First-principles data

monoclinic FeRu (C2/m) / GGA-PBEsol / mean distance from Ru to its 12 nearest neighbours: 2.553 Å / mean distance from Fe to its 12 nearest neighbours: 2.543 Å